crystal  system  method  remark  sum of the two in-plane components of the infrared intensity per cell [km/mol]
SiO2 (amorphous, surface OH: 4.1 nm⁻²)  band of the O-H stretch of hydrogen-bonded OH bonded to Si (the higher in wavenumber of 2 such; one mode per cell) at the reacting site before the step (O)2Hf(NEtMe)2* + H2O → (O)2Hf(NEtMe)(OH)* + HNEtMe (earlier: Hf(NEtMe)4 binds at O-H and loses NEtMe as HNEtMe, then the grafted group loses NEtMe as HNEtMe to another O-H), in-plane cell area of 1.5 nm²  PBEsol  not checked against measurements; one small patch, and a learned potential made the glass; rough, from few k-points  1600